Ga4Se3S, nanosheet by DFT-PBEsol (remark: doubtful: the cell and its end members may not have kept one structure) => enthalpy of mixing from the two-dimensional end members GaS and GaSe of the same structure type 2.847 meV/atom